Calculated properties

Substitutional Cu on the Y site (CuY) in YAG (Y3Al5O12) (space group Ia-3d) was studied in HSE06 (remark: less sure for a partly filled d or f shell; the host's gap may be too narrow; this method missed its lab check), where its charge-state transition level (0/-) referenced to the VBM equals 1.21 eV, its charge-state transition level (0/-) under the CBM equals 5.07 eV, its charge-state transition level (-/2-) referenced to the VBM equals 4.01 eV and its charge-state transition level (-/2-) under the CBM equals 2.28 eV.
Within DD-RSH-CAM, bismuth at the aluminum position in ordered Ga0.875Al0.125As (space group F-43m, no. 216) (ordered phase of the alloy) (remark: spin-orbit coupling matters here, and is left out) is found to have a charge-state transition level (2+/+) referenced to the VBM of 0.46 eV, a charge-state transition level (2+/+) under the CBM of 1.25 eV, a charge-state transition level (+/0) referenced to the VBM of 0.94 eV and a charge-state transition level (+/0) under the CBM of 0.76 eV.